Simulation summary

crystal  symmetry  case  theory  result  measured
CuGaO₂  P3m1, trigonal  external pressure of 4 GPa  GGA-PBE  lattice parameter a 3.187 angstrom; c-axis length 5.470 angstrom; ρ 5.706 g cm⁻³; nearest-neighbor distance averaged over all atoms 1.907 angstrom  CuGaO2 (R-3m) at ambient pressure: density 6.034 g/cm³ (X-ray)
Mo₄Mn₂TlO₁₇  P3̄m1, trigonal  -  PBE+U  lattice parameter a 5.465 angstrom; c-axis length 14.38 angstrom  -
Co₂AgF₆  P4₂/mnm, tetragonal  -  PBE+U  lattice parameter a 4.819 angstrom; c-axis length 10.10 angstrom  -
Hg₄ZnSe₅  R3m, rhombohedral  ε_[0001] = +2%, uniaxial  GGA-PBEsol  lattice parameter a 4.242 angstrom; c-axis length 53.60 angstrom; ρ 7.532 g cm⁻³; nearest-neighbor distance averaged over all atoms 2.602 angstrom; smallest first-neighbour distance of zinc 2.455 angstrom; maximum first-shell Zn–neighbour separation r_max 2.548 angstrom  -